Computed values

## NaTiO<sub>3</sub> (sodium titanium oxide) in P4mm, no. 99
PBEsol results
remark: without LO-TO splitting
highest phonon wavenumber at q = 0 (without LO–TO splitting): 772 1/cm

## Al<sub>4</sub>As<sub>3</sub>Sb in R3m, no. 160, +2% (0001) biaxial strain
GFN1-xTB (tight binding) results
remark: without LO-TO splitting
highest phonon wavenumber at q = 0 (without LO–TO splitting): 392 1/cm

## LiGaO<sub>2</sub> (lithium gallium oxide) in P4<sub>1</sub>2<sub>1</sub>2, no. 92, at the lattice parameters of LiInO<sub>2</sub>
PBEsol results
remark: without LO-TO splitting
highest phonon wavenumber at q = 0 (without LO–TO splitting): 659 1/cm

## Pb<sub>2</sub>ZrHfO<sub>6</sub> (lead zirconium hafnium oxide) in P4/mmm, no. 123
MACE-MPA-0 (machine-learned potential) results
remark: without LO-TO splitting
highest phonon wavenumber at q = 0 (without LO–TO splitting): 740 1/cm

## ZrHfN2 in P4/mmm
PBE results
remark: without LO-TO splitting
highest phonon wavenumber at q = 0 (without LO–TO splitting): 502 1/cm

## Sn<sub>5</sub>SeTe<sub>4</sub> in C2/m, no. 12
PET-OMat-S (machine-learned potential) results
remark: without LO-TO splitting
highest phonon wavenumber at q = 0 (without LO–TO splitting): 116 1/cm

## TiZrS2Se2 in P3m1
PBE+D3(BJ) results
remark: without LO-TO splitting
highest phonon wavenumber at q = 0 (without LO–TO splitting): 338 1/cm

## RuPt<sub>2</sub>Ni<sub>3</sub>Si<sub>3</sub> (ruthenium platinum nickel silicide) in Amm2, no. 38
SevenNet-l3i5 (machine-learned potential) results
remark: without LO-TO splitting
highest phonon wavenumber at q = 0 (without LO–TO splitting): 390 1/cm